| formula | space group | case | functional | remark | electron effective mass [m_e] | experimental value |
|---|---|---|---|---|---|---|
| C2SiN4 | Cc | [010], [001] shear strain component = +0.75% | GGA-PBE | doubtful: the k-points may have missed a band edge, or a crossing of bands | 1.35 | - |
| BiAlO3 | R3m | - | GGA-PBEsol | - | 0.30 | - |
| gallium(III) phosphide (GaP) | R-3m | biaxially strained by +1% in the (11-20) plane | GGA-PBEsol | doubtful | 0.25 | unstrained GaP (F-43m): electron mass = 0.34 m_e (300 K, optical) |
| HfZrTi2O8 | C2/m | - | r²SCAN | - | 0.98 | - |
| InGa5Te6 | - | sheet, under an in-plane biaxial strain of -2.4% | DFT-LDA | - | 0.41 | - |
| SiSnO4 | P-4m2 | - | WC | - | 0.23 | - |
| GeSi2N4 | Cc | +2% equibiaxial strain in (001), other strain components zero | GGA-PBEsol | - | 0.38 | - |
| B4N3P | R-3m | [1-100], [11-20] shear strain component = +1.5% | GFN1-xTB (tight binding) | - | 1.03 | - |
| Ti4Pt3NiGe4 | R3m | - | optB88-vdW | - | 2.31 | - |
| lead zirconium oxide (PbZrO3) | Amm2 | +1.6% equibiaxial strain in (001), other strain components zero | r²SCAN | - | 0.36 | - |
| In2Al3Sb2As3 | R3m | - | LAK | - | 0.10 | - |
| Ba3HfTi2O9 | Pmm2 | uniaxial strain ∥ [010]: +1.6% | r²SCAN | - | 0.88 | - |
| Zr3SnO8 | R-3 | - | PW91 | - | 0.85 | - |
| SnSi4Ge5 | I-4 | +1% [001] uniaxial strain, lateral dimensions fixed | optB86b-vdW | - | 0.27 | - |
| B12GeC2 | Cm | +2.4% uniaxial strain along [001], other dimensions held | rev-vdW-DF2 | doubtful | 0.43 | - |
| ZrGeO4 | Pmn21 | - | GGA-PBE | - | 0.38 | - |
| Cd5SeTe4 | I-4 | - | GGA-PBE | - | 0.05 | - |
| GaBP2 | P-4m2 | - | rSCAN | - | 0.26 | - |
| zinc-blende gallium(III) arsenide | - | biaxially strained by +1% in the (110) plane | PW91 | doubtful: the gap is so narrow that the bands may be inverted | 0.02 | unstrained GaAs (F-43m): electron mass = 0.07 m_e (band edge) |
| PbMgSeTe | P3m1 | P = 3 GPa | GGA-PBEsol | doubtful | 0.38 | - |
| cesium strontium chloride (CsSrCl3) | Cm | uniaxial strain ∥ [100]: +0.75% | GGA-PBEsol | - | 0.41 | - |
| zirconium(IV) chloride (ZrCl4) | P2/c | [001], [010] shear strain component = +1.2% | DFT-LDA | - | 2.21 | - |
| Pb3S2Se | P31m | - | DFT-LDA | - | 0.24 | - |
| LaYAl2O6 | P4/mmm | - | r²SCAN | - | 0.51 | - |
| 15R-silicon carbide | R3m | - | AM05 | - | 0.35 | electron mass = 1 m_e (15R) |
| CaSn2ZnO4 | P4mm | - | rVV10 | - | 0.52 | - |
| CaCo2O4 | Fd-3m | - | GGA-PBEsol | - | 1.42 | - |
| Hf3Zr2S10 | C2/m | uniaxial strain ∥ [010]: +1% | GGA-PBE | doubtful | 0.59 | - |
| AlB7N8 | Cm | at 4 GPa | r²SCAN+D3(BJ) | - | 1.52 | - |
| rubidium hydroxide (RbOH) | P21/m | - | GGA-PBEsol | - | 0.42 | - |
| In3AlGa2P6 | P31m | - | optB86b-vdW | - | 0.13 | - |
| Ga5AlN6 | Cm | biaxially strained by +3% in the (100) plane | RPBE | - | 0.15 | - |